At the DFT-r2SCAN level, Mn$_5$SiC in Cmcm shows a field gradient Vzz (Si) of 2.97 ×10²¹ V/m², a field gradient's asymmetry (Si) of 0.87, a field gradient Vzz (C) of -0.65 ×10²¹ V/m² and a field gradient's asymmetry (C) of 0.95.
At the DFT-r2SCAN level, Ti$_3$NiIr$_2$ZnAl$_2$ in Amm2 shows a permittivity at 633 nm (ε1) of 5.3 and a permittivity at 633 nm (ε2) of 27.